Computed values

Within r2SCAN on HSE06 geometries, silicon-site yttrium (Y_Si) in beta-Si3N4 in No. 176 (charge 0, spin 1/2, about Cs symmetry, nucleus: Y with 5 N at 2.08 to 2.84 Å, part of the defect, 2.17 Å from the atom with the most spin) is found to have a net spin on the atom (in its Voronoi cell) of -0.006 electrons.
Within r²SCAN, an O atom (bonded to 2 Ga and 1 Zn; 3.24 Å from the defect) at an O vacancy (charge +2; the missing O was bonded to 2 Ga and 1 Zn; nearest metals Zn at 2.7 Å, Ga at 2.7 Å, Ga at 3.1 Å, Zn at 3.7 Å and Ga at 3.8 Å) in amorphous Ga-Zn oxide (Ga:Zn = 1:1) (remark: not checked against measurements; a learned potential made the glass; without the cell's charged background, about 0.2 eV higher per unit of positive charge; with the core hole its sign may differ) is found to have an initial-state O 1s binding-energy shift (relative to its element's mean in the defect-free film) of 0.40 eV and an initial-state O 1s binding-energy shift (relative to the same atom without the defect) of 0.06 eV.
thermal ALD of Ir on Ir(111) from Ir(cod)Cp, then CH3OH (doses: 10 Pa for 2 s then 100 Pa for 10 s, with 5 s purges, cod: 1,5-cyclooctadiene) was studied in a mean-field microkinetic model on RPBE//rev-vdW-DF2 (worse than guessing on published processes) (remark: this model missed its lab check; the model has no sink for the precursor's carbon, so any that stays limits growth; no growth of Ir; that may be false, as this functional puts deposition too far uphill), where its net Ir growth per cycle (100 °C) equals 0.00 atoms/nm², its net Ir growth per cycle (200 °C) equals 0.00 atoms/nm², its net Ir growth per cycle (300 °C) equals 0.00 atoms/nm² and its net Ir growth per cycle (400 °C) equals 0.00 atoms/nm².
An interstitial platinum atom (Pt_i) in polar orthorhombic ZrO2 was studied in G0W0 from r2SCAN + r2SCAN relaxation energies (remark: a lower state may be missing; the guest may have taken a host atom's site; spin-orbit coupling matters here, and is left out; less sure for a partly filled d or f shell; the host's gap may be too narrow; not converged with the cell's size; not checked against measurements), where its transition level above valence band (0/-2) equals 3.70 eV.
the gas-phase dissociative ionization e⁻ + BiF2 → BiF + F⁺ + 2 e⁻ was studied in ωB97M-V//ωB97X-D3(BJ) (remark: not checked against measurements), where its thermochemical threshold energy at 0 K equals 21.23 eV.
SiH4 on Si(100)-(2×1) with each dimer atom capped by a single Cl (intact molecule, surface coverage 0.85 nm^-2) was studied in CCSD(T)-corrected RPA+rSE//r2SCAN+rVV10 (remark: not checked against measurements), where its adsorption energy (negative if bound) equals -0.15 eV.
A Si dangling bond (backed by two Si and one Ge, a model of the Pb1 centre) near the interface of SiO2 on pseudomorphic Si0.75Ge0.25(001) with the in-plane lattice constant of Si (1.0 Å into the Si0.75Ge0.25 from interface 1, total charge 0, reaction: Si-H + HF → Si-F + H2) was studied in r²SCAN (remark: one path at one site in one model; the reactants have a lower arrangement; not checked against measurements), where its energy of the initial state relative to the neutral passivated site alone and HF in the gas equals -0.11 eV.
The (111) ESF in Al1 N1 in No. 216 (image separation of 48 Å) was studied in r²SCAN (remark: not checked against measurements), where its calculated band gap narrowing equals 0.134 eV, its valence band edge relative to the perfect crystal's equals 0.128 eV and its conduction band edge relative to the perfect crystal's equals -0.007 eV.